Calculations on K1 P1 Sn1 in P6₃mc, hexagonal with r²SCAN+rVV10 yield a density-of-states mass of the electrons of 1.35 mₑ, an electron mass in the lightest direction of 0.30 mₑ, an electron mass in the heaviest direction of 0.69 mₑ, an electrons' distance to the next band at their edge of 0.48 eV, a density-of-states mass of the holes of 1.41 mₑ and a hole mass in the lightest direction of 0.19 mₑ.
With DFT (r2SCAN), we obtain for In1 Li1 O4 Zn2 in Pc, monoclinic a density-of-states mass of the electrons of 0.27 mₑ, an electron mass in the lightest direction of 0.27 mₑ, an electron mass in the heaviest direction of 0.29 mₑ, an electrons' distance to the next band at their edge of 3.28 eV, a density-of-states mass of the holes of 3.59 mₑ and a hole mass in the lightest direction of 2.19 mₑ.
With r²SCAN+rVV10, we obtain for Hf1 O6 Sb2 in P3, trigonal a density-of-states mass of the electrons of 1.19 mₑ, an electron mass in the lightest direction of 0.64 mₑ, an electron mass in the heaviest direction of 0.77 mₑ, an electrons' distance to the next band at their edge of 1.73 eV, a density-of-states mass of the holes of 0.64 mₑ and a hole mass in the lightest direction of 0.44 mₑ.
With DFT (r2SCAN), we obtain for Ca1 Mn1 P2 Zn1 in P3m1, trigonal a density-of-states mass of the electrons of 1.71 mₑ, an electron mass in the lightest direction of 0.61 mₑ, an electron mass in the heaviest direction of 2.24 mₑ, an electrons' distance to the next band at their edge of 0.26 eV, a density-of-states mass of the holes of 0.68 mₑ and a hole mass in the lightest direction of 0.37 mₑ.
Calculations on Mg1 O4 Te1 in Cmmm, orthorhombic with r²SCAN+rVV10 yield a density-of-states mass of the electrons of 0.33 mₑ, an electron mass in the lightest direction of 0.27 mₑ, an electron mass in the heaviest direction of 0.50 mₑ, an electrons' distance to the next band at their edge of 2.60 eV, a density-of-states mass of the holes of 1.61 mₑ and a hole mass in the lightest direction of 1.21 mₑ.
With DFT (r2SCAN), we obtain for KLaCdO3 in R3m a density-of-states mass of the electrons of 0.49 mₑ, an electron mass in the lightest direction of 0.36 mₑ, an electron mass in the heaviest direction of 1.04 mₑ, an electrons' distance to the next band at their edge of 3.37 eV, a density-of-states mass of the holes of 4.42 mₑ and a hole mass in the lightest direction of 1.58 mₑ.
With r²SCAN+rVV10, we obtain for K2FeGaTe4 in I-42m a density-of-states mass of the electrons of 3.02 mₑ, an electron mass in the lightest direction of 2.01 mₑ, an electron mass in the heaviest direction of 2.92 mₑ, an electrons' distance to the next band at their edge of 0.19 eV, a density-of-states mass of the holes of 5.67 mₑ and a hole mass in the lightest direction of 2.07 mₑ.
With r²SCAN+D4, we obtain for gallium selenide in P3̄m1, trigonal a density-of-states mass of the electrons of 0.15 mₑ, an electrons' least distance to the next band, among the states near their edge of 1.26 eV, an electron mass in the lightest direction of 0.14 mₑ, an electron mass in the heaviest direction of 0.19 mₑ, an electrons' distance to the next band at their edge of 1.36 eV and a density-of-states mass of the holes of 0.72 mₑ. When GaSe (phase not stated) is measured, the electron mass is 0.17 m_e (in the basal plane, direct-gap conduction band minimum).
Calculations on Sn2OS in P4/nmm with r²SCAN+rVV10 yield a density-of-states mass of the electrons of 0.41 mₑ, an electron mass in the lightest direction of 0.28 mₑ, an electron mass in the heaviest direction of 0.52 mₑ, an electrons' distance to the next band at their edge of 1.12 eV, a density-of-states mass of the holes of 1.01 mₑ and a hole mass in the lightest direction of 0.78 mₑ.
Calculations on potassium chromium trifluoride in I4/mcm, tetragonal with r²SCAN+rVV10 yield a density-of-states mass of the electrons of 8.88 mₑ, an electron mass in the lightest direction of 1.18 mₑ, an electron mass in the heaviest direction of 8.48 mₑ, an electrons' distance to the next band at their edge of 0.31 eV, a density-of-states mass of the holes of 12.28 mₑ and a hole mass in the lightest direction of 2.46 mₑ.
Calculations on delafossite copper gallium oxide with DFT (r2SCAN) yield a density-of-states mass of the electrons of 0.50 mₑ, an electron mass in the lightest direction of 0.40 mₑ, an electron mass in the heaviest direction of 0.57 mₑ, an electrons' distance to the next band at their edge of 4.21 eV, a density-of-states mass of the holes of 14.13 mₑ and a hole mass in the lightest direction of 1.60 mₑ.
With DFT (r2SCAN), we obtain for Br1 Nb1 Se1 in P6₃mc, hexagonal a density-of-states mass of the electrons of 2.17 mₑ, an electron mass in the lightest direction of 0.56 mₑ, an electron mass in the heaviest direction of 0.75 mₑ, an electrons' distance to the next band at their edge of 0.65 eV, a density-of-states mass of the holes of 1.13 mₑ and a hole mass in the lightest direction of 1.14 mₑ.
With DFT (r2SCAN), we obtain for Cs2 O7 Tl2 V2 in R3̄m, rhombohedral a density-of-states mass of the electrons of 3.56 mₑ, an electron mass in the lightest direction of 1.20 mₑ, an electron mass in the heaviest direction of 20.98 mₑ, an electrons' distance to the next band at their edge of 0.00 eV, a density-of-states mass of the holes of 1.02 mₑ and a hole mass in the lightest direction of 0.78 mₑ.
Calculations on CdI2 in Pmma with DFT (r2SCAN) yield a density-of-states mass of the electrons of 0.50 mₑ, an electron mass in the lightest direction of 0.43 mₑ, an electron mass in the heaviest direction of 0.62 mₑ, an electrons' distance to the next band at their edge of 0.27 eV, a density-of-states mass of the holes of 2.04 mₑ and a hole mass in the lightest direction of 0.64 mₑ.
Calculations on dolomite-type BaTi(BO3)2 in R-3 with DFT (r2SCAN) yield a density-of-states mass of the electrons of 4.56 mₑ, an electron mass in the lightest direction of 1.78 mₑ, an electrons' distance to the next band at their edge of 0.30 eV, a density-of-states mass of the holes of 3.18 mₑ, a hole mass in the lightest direction of 1.69 mₑ and a hole mass in the heaviest direction of 20.56 mₑ.
With DFT (r2SCAN), we obtain for Al1 Ba2 O6 Sb1 in Fm3̄m, cubic a density-of-states mass of the electrons of 0.28 mₑ, an electron mass in the lightest direction of 0.29 mₑ, an electron mass in the heaviest direction of 0.29 mₑ, an electrons' distance to the next band at their edge of 3.49 eV, a density-of-states mass of the holes of 6.21 mₑ and a hole mass in the lightest direction of 1.81 mₑ.
Calculations on Ag1 Bi1 Cl2 S1 in Cmcm, orthorhombic with DFT (r2SCAN) yield a density-of-states mass of the electrons of 0.66 mₑ, an electron mass in the lightest direction of 0.20 mₑ, an electron mass in the heaviest direction of 3.51 mₑ, an electrons' distance to the next band at their edge of 0.82 eV, a density-of-states mass of the holes of 1.42 mₑ and a hole mass in the lightest direction of 0.77 mₑ.
Calculations on Ba2HfSnO6 in Fm-3m with DFT (r2SCAN) yield a density-of-states mass of the electrons of 0.39 mₑ, an electron mass in the lightest direction of 0.39 mₑ, an electron mass in the heaviest direction of 0.39 mₑ, an electrons' distance to the next band at their edge of 0.58 eV, a density-of-states mass of the holes of 6.75 mₑ and a hole mass in the lightest direction of 2.02 mₑ.
With r²SCAN+rVV10, we obtain for As2 Ca1 In2 in P6₃/mmc, hexagonal a density-of-states mass of the electrons of 0.075 mₑ, an electron mass in the lightest direction of 0.05 mₑ, an electron mass in the heaviest direction of 0.106 mₑ, an electrons' distance to the next band at their edge of 1.07 eV, a density-of-states mass of the holes of 0.288 mₑ and a hole mass in the lightest direction of 0.051 mₑ.
With r²SCAN+rVV10, we obtain for Cu1 Na2 P1 in Cmcm, orthorhombic a density-of-states mass of the electrons of 0.44 mₑ, an electron mass in the lightest direction of 0.11 mₑ, an electron mass in the heaviest direction of 1.00 mₑ, an electrons' distance to the next band at their edge of 0.18 eV, a density-of-states mass of the holes of 1.05 mₑ and a hole mass in the lightest direction of 0.38 mₑ.
Calculations on Ca1 N2 Sn1 in Pna2₁, orthorhombic with DFT (r2SCAN) yield a density-of-states mass of the electrons of 0.29 mₑ, an electron mass in the lightest direction of 0.28 mₑ, an electron mass in the heaviest direction of 0.34 mₑ, an electrons' distance to the next band at their edge of 2.48 eV, a density-of-states mass of the holes of 2.94 mₑ and a hole mass in the lightest direction of 0.72 mₑ.
With r²SCAN+D4, we obtain for AgBiI4 in P2/m a density-of-states mass of the electrons of 0.47 mₑ, an electrons' least distance to the next band, among the states near their edge of 0.63 eV, an electron mass in the lightest direction of 0.22 mₑ, an electron mass in the heaviest direction of 0.91 mₑ, an electrons' distance to the next band at their edge of 0.80 eV and a density-of-states mass of the holes of 4.26 mₑ.
With r²SCAN+rVV10, we obtain for InTeCl in Pnnm a density-of-states mass of the electrons of 0.27 mₑ, an electron mass in the lightest direction of 0.18 mₑ, an electron mass in the heaviest direction of 0.39 mₑ, an electrons' distance to the next band at their edge of 0.52 eV, a density-of-states mass of the holes of 2.04 mₑ and a hole mass in the lightest direction of 0.70 mₑ.
With DFT (r2SCAN), we obtain for ullmannite-type IrSbSe a density-of-states mass of the electrons of 5.43 mₑ, an electron mass in the lightest direction of 1.14 mₑ, an electron mass in the heaviest direction of 1.14 mₑ, an electrons' distance to the next band at their edge of 0.08 eV, a density-of-states mass of the holes of 2.45 mₑ and a hole mass in the lightest direction of 0.45 mₑ.